Within DFT (PBEsol), AlB₃PSbAs₂ (space group Cm) is found to have an electronic density of states near the Fermi level (within about 0.4 eV) of 0.082 states/eV per atom and an energy of mixing ΔE_mix (reference states: AlB₃PAs₃ and AlB₃PSb₃, both in space group Pm) of -2.108 meV per atom.

Within TM, the (112̄0) facet of copper cobalt sulfide CuCoS₂ (space group R3̄m) (14.9 Å film) is found to have a valence band maximum below the vacuum level of 5.44 eV.

Within r2SCAN meta-GGA, Ba substituting for Ca in calcium titanium oxide CaTi₂O₄ (space group Cmcm) (1 in 6) is found to have a lattice parameter a of 3.115 Å, a unit cell dimension b of 9.737 Å, a lattice constant c of 10.11 Å, a ⟨d_NN⟩ (dopant site, 6-fold coordination) of 2.532 Å and a change in cell volume per atom of 2.511 %.

Within SevenNet-l3i5 (machine-learned potential), AcLaTl₂Te₃Se (space group Pm) is found to have a G_VRH of 10.47 GPa, a polycrystalline Young's modulus (Hill) of 27.38 GPa, a maximum zone-centre vibrational frequency of the computational cell of 128.1 1/cm, an energy of mixing ΔE_mix (reference states: AcLaTl₂Se₄ and AcLaTl₂Te₄, both in space group P2/m) of 1.781 meV per atom, a VRH Poisson's ratio of 0.308 and a longitudinal wave velocity of the polycrystalline aggregate of 2.395 km/s.

Within DFT (PBEsol), TiHf₂C₂N (space group P3m1) is found to have an electronic density of states near the Fermi level (within about 0.4 eV) of 0.221 states/eV per atom.

Within r2SCAN+D3(BJ)-ATM, a neutral Au vacancy (site 2 of 2) in Ba6PtAu2P (space group R3) (40-atom cell) is found to have an electronic density of states near the Fermi level (within about 0.4 eV) of 0.741 states/eV per atom.

Within DFT (PBEsol), Ga substituting for Si in YMo₂Si₂C (space group P4/mmm) (1 in 16) is found to have an electronic density of states near the Fermi level (within about 0.4 eV) of 0.525 states/eV per atom.

Within r2SCAN meta-GGA, Cu substituting for Ga in ordered BaGa₀.₅Al₀.₅ (space group R3m) (1 in 7) is found to have an electronic density of states near the Fermi level (within about 0.4 eV) of 0.823 states/eV per atom.

The (11-20) surface of Sr2NiCu (space group R3m) (4.2 Å film) was studied in r2SCAN+rVV10, where its calculated electronic band gap equals 0.00 eV.

V2Pd (space group P4/nmm) was studied in PET-OMat-S (machine-learned potential), where its G_VRH equals 44.55 GPa, its polycrystalline Young's modulus (Hill) equals 123.1 GPa, its elastic stiffness constant C11 equals 225.1 GPa, its elastic stiffness constant C12 equals 151.6 GPa, its elastic stiffness constant C13 equals 148.7 GPa and its elastic stiffness constant C33 equals 211.9 GPa.

Ge substituting for C in Nb₂C (niobium subcarbide) (space group P3̄m1) (1 in 9) was studied in HSE06 hybrid DFT, where its energy of substitution equals 4.28 eV.

Within r2SCAN meta-GGA, a neutral In vacancy (site 2 of 2) in RbScIn2Cl6 (space group R3) (30-atom cell) is found to have a net μ_spin per cell of 1 Bohr magnetons and a largest on-site spin moment of 0.413 Bohr magnetons.